First-principles data

polar orthorhombic (Pca21) Hf₀.₅Zr₀.₅O₂ with Sn on 6.25% of the cation sites, film orientation (111), biaxial strain +2%, alloy model: one Hf₁₅Zr₁₅Sn₂O₆₄ SQS, domain state: single, tensor axes: 1 = long axis, 3 = P direction from the fluorite reference by GGA-PBEsol (remark: not checked against measurements) → elastic stiffness constant C44 80 GPa, elastic stiffness constant C55 59 GPa, elastic stiffness constant C66 104 GPa
polar orthorhombic (Pca21) Hf0.5Zr0.5O2 with Sr on 3.12% of the cation sites, compensating vacancies on 1.56% of the O sites and uncompensated vacancies on 3.12% of the O sites, stress-free, one quasi-random Zr16Hf15SrO61 cell, single domain, axis 1 the long one and 3 along the polarization as counted from fluorite by r2SCAN+rVV10 (remark: not checked against measurements) → elastic stiffness constant C44 85 GPa, elastic stiffness constant C55 82 GPa, elastic stiffness constant C66 118 GPa